First-principles data

Within r²SCAN, the (01-11) surface of CaMgMnN2 (space group P3m1) is found to have a γ_surf of 1.01 J m⁻².
the (0 1 0) Mn2Co3Si surface (space group No. 65) was studied in r²SCAN, where its γ_surf equals 2.05 J m⁻².
Within r²SCAN, the (213) surface of AgGaI4 (space group I-4) is found to have a γ_surf of 0.10 J m⁻².
Within r²SCAN, the (21-30) Nb2Mn3Be surface (space group No. 194) is found to have a γ_surf of 2.43 J m⁻².
Within r2SCAN+rVV10, the (2 1 1) HgZnSn2Sb4 surface (space group No. 82) is found to have a γ_surf of 0.57 J m⁻².
the (1 1 0) V3Cr2GaSn2 surface (space group No. 87) was studied in r²SCAN, where its γ_surf equals 1.35 J m⁻².
Within r2SCAN+rVV10, the (0 0 1) YMnAsTe surface (space group No. 59) is found to have a γ_surf of 0.46 J m⁻².
Within r²SCAN, the (10-10) surface of MoMn4Ru3 (space group P-6m2) is found to have a γ_surf of 2.20 J m⁻².
Within r²SCAN, the (112) surface of ZrReSi (space group Pnma) (remark: perhaps lowered by a distortion) is found to have a γ_surf of 2.10 J m⁻².
Within r²SCAN, the (1 1 1) spinel Ni3Se4 surface is found to have a γ_surf of 0.68 J m⁻².
the (1 1 0) VAu4 surface (space group No. 87) was studied in r²SCAN, where its γ_surf equals 1.22 J m⁻².
The (011) surface of MgVSiO4 (space group Imma) was studied in r²SCAN (remark: may be polar), where its γ_surf equals 2.06 J m⁻².
the (01-12) Fe2AlS4 surface (space group No. 160) was studied in r²SCAN, where its γ_surf equals 0.45 J m⁻².
Within r²SCAN, the (111) surface of Ca3ScPS3 (space group P4/mmm) is found to have a γ_surf of 0.66 J m⁻².
Within r2SCAN+U, the (10-14) LiFe3Pt2O9 surface (space group No. 193) is found to have a γ_surf of 1.48 J m⁻².
Within r²SCAN, the (12-32) Zr2Ti6CrMn6Fe9 surface (space group No. 166) is found to have a γ_surf of 2.37 J m⁻².